DFT results

At the DFT (LDA) level, GaAuO$_2$ (P3m1) shows an average Fermi velocity of 1.296 10⁵ m/s.
At the SCAN level, hcp osmium shows an average Fermi velocity of 8.418 10⁵ m/s.
At the PBE+D3 level, Cu$_2$NCl (C2) shows an average Fermi velocity of 2.187 10⁵ m/s.
At the SCAN level, δ-tantalum nitride (Fm$\bar{3}$m) shows an average Fermi velocity of 10.70 10⁵ m/s.
At the DFT-PBEsol level, ScBN$_2$ (P4/mmm) shows an average Fermi velocity of 4.626 10⁵ m/s.
According to DFT-PBEsol, AgNi (Cmmm) has an average Fermi velocity of 3.147 10⁵ m/s and a maximum atom-resolved spin moment of 0.245 μ_B.
At the DFT-PBEsol level, cadmium (Cd) (Fm$\bar{3}$m) (remark: doubtful) shows an average Fermi velocity of 13.53 10⁵ m/s.
According to DFT-PBEsol, CsCl-type AuLi (Pm-3m) (remark: doubtful) has an average Fermi velocity of 9.292 10⁵ m/s.
According to rev-vdW-DF2, epsilon-titanium hydride (remark: doubtful) has an average Fermi velocity of 2.341 10⁵ m/s.
At the DFT-r2SCAN level, LiCd (Pm-3m) (remark: doubtful) shows an average Fermi velocity of 11.50 10⁵ m/s.
At the DFT-PBEsol level, ZrN (P63/mmc) (remark: doubtful) shows an average Fermi velocity of 4.751 10⁵ m/s.
According to DFT (LDA), GaCa (Cmcm) (remark: doubtful) has an average Fermi velocity of 4.944 10⁵ m/s.
According to DFT-r2SCAN, CsCl-type PdMg (Pm$\bar{3}$m) (+1% uniaxial strain along [001]) (remark: doubtful) has an average Fermi velocity of 6.412 10⁵ m/s.
At the DFT (LDA) level, Eu2HgIn (Fm-3m) shows an average Fermi velocity of 4.748 10⁵ m/s and a maximum atom-resolved spin moment of 7.036 μ_B.
According to DFT-PBEsol, cobalt(II) selenide (CoSe) (P6$_3$/mmc) (remark: doubtful) has an average Fermi velocity of 3.247 10⁵ m/s.
At the PBE+D3(BJ) level, copper(II) iodide (CuI$_2$) (P4/mmm) shows an average Fermi velocity of 5.803 10⁵ m/s, an elastic stiffness constant C$_{11}$ of 89.35 GPa, an elastic stiffness constant C$_{12}$ of 37.03 GPa, an elastic stiffness constant C$_{13}$ of -0.94 GPa, an elastic stiffness constant C$_{33}$ of 16.38 GPa and an elastic stiffness constant C$_{44}$ of -2.26 GPa.
At the DFT-PBE level, titanium monosulfide (TiS) (P$\bar{6}$m2) shows an average Fermi velocity of 2.135 10⁵ m/s.
At the DFT-PBEsol level, ZrTaSi$_2$ (R$\bar{3}$m) (+2% biaxial strain in the (0001) plane) (remark: doubtful) shows an average Fermi velocity of 5.408 10⁵ m/s.
At the DFT-PBE level, MgGePBi (R3m) (+0.8% uniaxial strain along [1-100]) shows an average Fermi velocity of 7.472 10⁵ m/s and an elastic strain energy of 0.292 meV/atom.
According to DFT (LDA), InAg$_3$ (P$\bar{3}$m1) (+2.4% biaxial strain in the (0001) plane) (remark: doubtful) has an average Fermi velocity of 10.99 10⁵ m/s and an elastic strain energy of 11.58 meV/atom.
According to DFT-PBEsol, Ag$_3$Ir (Pmm2) (remark: doubtful) has an average Fermi velocity of 3.741 10⁵ m/s.
According to PBE+D3, CdSe (Fm-3m) has an average Fermi velocity of 4.241 10⁵ m/s.
According to DFT-PBE, ordered Hf$_{0.5}$Zr$_{0.5}$N (P4/mmm) (remark: doubtful) has an average Fermi velocity of 10.13 10⁵ m/s.
At the WC level, selenium (Se) (Pbam) (remark: doubtful) shows an average Fermi velocity of 11.63 10⁵ m/s.
At the PBEsol+D3(BJ) level, Mg (Fm-3m) (remark: doubtful) shows an average Fermi velocity of 10.85 10⁵ m/s.
According to DFT-PBEsol, Bi$_2$PbCd (P$\bar{4}$m2) (on the lattice of CdGeBi2) (remark: doubtful) has an average Fermi velocity of 6.530 10⁵ m/s.
According to DFT-r2SCAN, CuAgIr (P3m1) (on the lattice of CoAgCu) (remark: doubtful) has an average Fermi velocity of 4.385 10⁵ m/s.
At the DFT-PBEsol level, AuCu3-type Sn$_3$Y (Pm$\bar{3}$m) (remark: doubtful) shows an average Fermi velocity of 7.391 10⁵ m/s.
According to PW91, Sn$_3$Na (Pm$\bar{3}$m) (+2.4% uniaxial strain along [001], other dimensions held) (remark: doubtful) has an average Fermi velocity of 6.863 10⁵ m/s.
At the BLYP level, ordered AlP$_{0.5}$Sb$_{0.5}$ (R$\bar{3}$m) (remark: doubtful) shows an average Fermi velocity of 9.271 10⁵ m/s.
At the rev-vdW-DF2 level, Al$_2$Ni (P$\bar{3}$m1) (-2.4% uniaxial strain along [0001]) (remark: doubtful) shows an average Fermi velocity of 5.892 10⁵ m/s.
According to DFT (LDA), SnAuInLi (F$\bar{4}$3m) (remark: doubtful) has an average Fermi velocity of 8.776 10⁵ m/s.